Relaxed structures from a DFT study of EtSH adsorbed on fluorinated anatase TiO2(001), with 4.7 terminal F per nm²

They can include metastable forms and reference structures, such as a clean host or a free molecule. Learned potentials proposed many of the starting structures, and made any amorphous part.

A slab (C2F12H6O66STi36), relaxed in r2SCAN+rVV10 with the first 57 atoms held:
123
Lattice="11.3252 0 0 0 11.3252 0 0 0 31" pbc="T T F"
F 3.768 4.335 5.008
F 7.544 4.325 5
F 11.319 4.337 5.009
F 3.769 6.906 5.009
F 7.546 6.896 5.016
F 11.319 6.907 5.008
O 3.77 1.609 5.82
O 7.545 1.607 5.821
O 11.318 1.609 5.819
O 3.769 9.633 5.819
O 7.543 9.63 5.817
O 11.322 9.633 5.818
Ti 3.769 3.296 6.407
Ti 7.545 3.295 6.405
Ti 11.319 3.296 6.407
Ti 3.769 7.946 6.407
Ti 7.545 7.944 6.408
Ti 11.32 7.946 6.406
Ti 3.769 11.283 6.59
Ti 7.544 11.28 6.59
Ti 11.319 11.283 6.589
O 1.882 3.5 6.858
O 5.658 3.503 6.857
O 9.432 3.503 6.857
O 1.882 7.74 6.858
O 5.657 7.74 6.858
O 9.433 7.743 6.859
O 1.882 11.284 6.949
O 5.657 11.283 6.949
O 9.432 11.28 6.949
O 3.77 3.715 8.383
O 7.545 3.715 8.383
O 11.32 3.714 8.383
O 3.77 7.529 8.384
O 7.545 7.529 8.384
O 11.32 7.528 8.384
O 3.769 11.283 8.504
O 7.545 11.282 8.504
O 11.319 11.285 8.504
Ti 1.884 3.74 8.813
Ti 5.659 3.74 8.813
Ti 9.433 3.74 8.813
Ti 1.882 7.504 8.814
Ti 5.657 7.505 8.814
Ti 9.433 7.505 8.814
Ti 1.882 11.285 8.899
Ti 5.657 11.286 8.899
Ti 9.432 11.286 8.899
O 1.883 5.622 9.229
O 5.657 5.622 9.229
O 9.433 5.622 9.229
O 1.882 1.847 9.27
O 5.657 1.847 9.27
O 9.431 1.847 9.27
O 1.881 9.396 9.271
O 5.657 9.396 9.271
O 9.433 9.396 9.272
O 1.883 3.739 10.811
O 5.657 3.742 10.805
O 9.426 3.739 10.81
O 1.882 7.505 10.845
O 5.661 7.499 10.849
O 9.43 7.506 10.847
O 1.926 11.288 10.849
O 5.656 11.289 10.856
O 9.389 11.286 10.851
Ti 1.881 1.87 11.194
Ti 5.654 1.868 11.194
Ti 9.426 1.871 11.195
Ti 1.85 5.629 11.281
Ti 5.657 5.62 11.274
Ti 9.46 5.629 11.282
Ti 1.9 9.376 11.265
Ti 5.655 9.368 11.268
Ti 9.42 9.376 11.273
O 11.317 1.814 11.576
O 3.771 1.881 11.592
O 7.537 1.875 11.592
O 11.322 9.489 11.649
O 3.769 5.584 11.703
O 7.544 5.583 11.706
O 11.317 5.566 11.657
O 3.784 9.421 11.694
O 7.537 9.426 11.705
O 9.424 1.831 13.149
O 1.881 1.817 13.151
O 5.654 1.857 13.155
O 5.656 5.416 13.235
O 1.875 5.478 13.239
O 9.434 5.464 13.244
O 1.907 9.522 13.23
O 5.654 9.557 13.249
O 9.416 9.513 13.263
Ti 11.316 1.778 13.473
Ti 3.765 1.855 13.494
Ti 7.543 1.85 13.495
F 11.27 7.607 13.614
Ti 0.007 9.579 13.608
Ti 3.76 5.206 13.665
Ti 7.551 5.2 13.67
Ti 3.781 9.815 13.682
Ti 7.538 9.81 13.677
Ti 11.317 5.319 13.757
O 11.292 0.032 14.087
O 11.318 3.546 14.06
O 3.775 0.179 14.24
O 7.543 0.175 14.246
O 3.746 3.516 14.253
O 7.557 3.509 14.257
F 7.553 6.235 15.087
F 3.761 6.256 15.07
F 3.727 8.845 15.145
F 7.512 8.816 15.126
F 0.043 5.836 15.463
H 1.045 7.832 15.859
H 9.734 8.079 15.943
S 0.604 9.083 16.094
H 9.417 10.584 16.284
C 10.261 8.633 16.719
C 9.531 9.898 17.126
H 8.532 9.638 17.475
H 10.427 7.968 17.566
H 10.058 10.421 17.924

A slab (C2F12H6O66STi36), relaxed in r2SCAN+rVV10 with the first 57 atoms held:
123
Lattice="11.3252 0 0 0 11.3252 0 0 0 31" pbc="T T F"
F 3.768 4.335 5.008
F 7.544 4.325 5
F 11.319 4.337 5.009
F 3.769 6.906 5.009
F 7.546 6.896 5.016
F 11.319 6.907 5.008
O 3.77 1.609 5.82
O 7.545 1.607 5.821
O 11.318 1.609 5.819
O 3.769 9.633 5.819
O 7.543 9.63 5.817
O 11.322 9.633 5.818
Ti 3.769 3.296 6.407
Ti 7.545 3.295 6.405
Ti 11.319 3.296 6.407
Ti 3.769 7.946 6.407
Ti 7.545 7.944 6.408
Ti 11.32 7.946 6.406
Ti 3.769 11.283 6.59
Ti 7.544 11.28 6.59
Ti 11.319 11.283 6.589
O 1.882 3.5 6.858
O 5.658 3.503 6.857
O 9.432 3.503 6.857
O 1.882 7.74 6.858
O 5.657 7.74 6.858
O 9.433 7.743 6.859
O 1.882 11.284 6.949
O 5.657 11.283 6.949
O 9.432 11.28 6.949
O 3.77 3.715 8.383
O 7.545 3.715 8.383
O 11.32 3.714 8.383
O 3.77 7.529 8.384
O 7.545 7.529 8.384
O 11.32 7.528 8.384
O 3.769 11.283 8.504
O 7.545 11.282 8.504
O 11.319 11.285 8.504
Ti 1.884 3.74 8.813
Ti 5.659 3.74 8.813
Ti 9.433 3.74 8.813
Ti 1.882 7.504 8.814
Ti 5.657 7.505 8.814
Ti 9.433 7.505 8.814
Ti 1.882 11.285 8.899
Ti 5.657 11.286 8.899
Ti 9.432 11.286 8.899
O 1.883 5.622 9.229
O 5.657 5.622 9.229
O 9.433 5.622 9.229
O 1.882 1.847 9.27
O 5.657 1.847 9.27
O 9.431 1.847 9.27
O 1.881 9.396 9.271
O 5.657 9.396 9.271
O 9.433 9.396 9.272
O 1.884 3.74 10.81
O 5.661 3.742 10.803
O 9.432 3.739 10.811
O 1.884 7.506 10.846
O 5.653 7.499 10.849
O 9.434 7.506 10.846
O 9.388 11.287 10.849
O 1.928 11.286 10.852
O 5.658 11.289 10.857
Ti 1.887 1.871 11.194
Ti 5.661 1.867 11.194
Ti 9.433 1.87 11.195
Ti 1.851 5.629 11.283
Ti 5.66 5.619 11.272
Ti 9.462 5.63 11.28
Ti 1.898 9.375 11.272
Ti 5.658 9.367 11.269
Ti 9.415 9.377 11.267
O 11.322 1.81 11.575
O 3.777 1.882 11.59
O 7.544 1.879 11.593
O 3.769 5.582 11.704
O 7.546 5.586 11.701
O 11.321 5.569 11.66
O 3.778 9.425 11.704
O 7.531 9.418 11.698
O 11.321 9.488 11.65
O 1.89 1.837 13.146
O 9.433 1.813 13.151
O 5.659 1.859 13.155
O 5.66 5.405 13.228
O 1.878 5.471 13.247
O 9.436 5.474 13.24
O 9.412 9.527 13.232
O 1.901 9.504 13.264
O 5.658 9.558 13.251
Ti -0.001 1.777 13.471
Ti 7.55 1.85 13.496
Ti 3.771 1.86 13.492
F 0.02 7.611 13.63
Ti 11.316 9.577 13.608
Ti 3.764 5.205 13.661
Ti 7.554 5.2 13.666
Ti 3.78 9.817 13.683
Ti 7.537 9.811 13.684
Ti 11.317 5.319 13.759
O 0.029 0.034 14.089
O 11.32 3.546 14.059
O 3.765 0.183 14.24
O 7.539 0.176 14.244
O 3.754 3.517 14.259
O 7.57 3.51 14.255
F 7.536 6.241 15.075
F 3.787 6.268 15.058
F 7.573 8.829 15.137
F 3.796 8.871 15.164
F 11.265 5.826 15.469
H 10.72 7.842 16.078
S 10.771 9.189 16.118
H 1.915 7.468 16.233
H 1.702 9.985 16.305
C 1.092 9.341 16.939
C 1.747 7.995 17.169
H 2.719 8.146 17.64
H 1.135 7.368 17.819
H 0.899 9.868 17.873

A slab (C2F12H6O66STi36), relaxed in r2SCAN+rVV10 with the first 57 atoms held:
123
Lattice="11.3252 0 0 0 11.3252 0 0 0 31" pbc="T T F"
F 3.768 4.335 5.008
F 7.544 4.325 5
F 11.319 4.337 5.009
F 3.769 6.906 5.009
F 7.546 6.896 5.016
F 11.319 6.907 5.008
O 3.77 1.609 5.82
O 7.545 1.607 5.821
O 11.318 1.609 5.819
O 3.769 9.633 5.819
O 7.543 9.63 5.817
O 11.322 9.633 5.818
Ti 3.769 3.296 6.407
Ti 7.545 3.295 6.405
Ti 11.319 3.296 6.407
Ti 3.769 7.946 6.407
Ti 7.545 7.944 6.408
Ti 11.32 7.946 6.406
Ti 3.769 11.283 6.59
Ti 7.544 11.28 6.59
Ti 11.319 11.283 6.589
O 1.882 3.5 6.858
O 5.658 3.503 6.857
O 9.432 3.503 6.857
O 1.882 7.74 6.858
O 5.657 7.74 6.858
O 9.433 7.743 6.859
O 1.882 11.284 6.949
O 5.657 11.283 6.949
O 9.432 11.28 6.949
O 3.77 3.715 8.383
O 7.545 3.715 8.383
O 11.32 3.714 8.383
O 3.77 7.529 8.384
O 7.545 7.529 8.384
O 11.32 7.528 8.384
O 3.769 11.283 8.504
O 7.545 11.282 8.504
O 11.319 11.285 8.504
Ti 1.884 3.74 8.813
Ti 5.659 3.74 8.813
Ti 9.433 3.74 8.813
Ti 1.882 7.504 8.814
Ti 5.657 7.505 8.814
Ti 9.433 7.505 8.814
Ti 1.882 11.285 8.899
Ti 5.657 11.286 8.899
Ti 9.432 11.286 8.899
O 1.883 5.622 9.229
O 5.657 5.622 9.229
O 9.433 5.622 9.229
O 1.882 1.847 9.27
O 5.657 1.847 9.27
O 9.431 1.847 9.27
O 1.881 9.396 9.271
O 5.657 9.396 9.271
O 9.433 9.396 9.272
O 1.884 3.742 10.804
O 5.656 3.743 10.805
O 9.431 3.743 10.804
O 1.882 7.501 10.849
O 5.656 7.502 10.849
O 9.434 7.501 10.85
O 1.881 11.286 10.857
O 5.659 11.287 10.856
O 9.431 11.287 10.856
Ti 1.882 1.866 11.196
Ti 5.657 1.867 11.197
Ti 9.432 1.867 11.197
Ti 1.884 5.624 11.264
Ti 5.656 5.626 11.264
Ti 9.431 5.625 11.264
Ti 1.881 9.371 11.281
Ti 5.659 9.373 11.281
Ti 9.43 9.373 11.28
O 3.769 1.862 11.592
O 7.544 1.867 11.593
O 11.319 1.867 11.593
O 3.77 5.598 11.695
O 7.544 5.598 11.695
O 11.32 5.596 11.693
O 3.769 9.407 11.713
O 7.544 9.401 11.712
O 11.319 9.407 11.712
O 1.882 1.869 13.149
O 5.656 1.864 13.15
O 9.432 1.868 13.15
O 1.884 5.394 13.215
O 5.656 5.405 13.221
O 9.432 5.399 13.217
O 1.88 9.594 13.248
O 5.659 9.615 13.24
O 9.431 9.614 13.239
Ti 3.769 1.856 13.504
Ti 7.544 1.861 13.504
Ti 11.32 1.862 13.504
Ti 3.77 5.193 13.672
Ti 7.544 5.198 13.671
Ti 11.32 5.195 13.664
Ti 3.77 9.832 13.683
Ti 7.544 9.836 13.69
Ti 11.317 9.836 13.682
O 3.764 0.196 14.26
O 7.545 0.203 14.26
O 11.323 0.199 14.257
O 3.772 3.512 14.271
O 7.542 3.516 14.273
O 11.319 3.515 14.273
F 0.008 6.275 15.035
F 3.751 6.244 15.066
F 7.551 6.26 15.054
F 3.793 8.807 15.098
F 7.55 8.829 15.114
F 11.289 8.825 15.111
H 1.921 7.729 16.539
H 1.017 10.023 17.105
H 2.784 9.977 17.234
H 10.817 7.715 17.338
C 1.833 8.074 17.568
C 1.853 9.59 17.657
H 2.663 7.639 18.127
S 0.345 7.319 18.296
H 1.779 9.922 18.693
